DFT results

| Compound | Theory | Remark | Grain boundary energy [J/m²] |
|---|---|---|---|
| Σ9 (114) twin boundary in B20 CoSi | RPBE | not checked against measurements | 1.286 |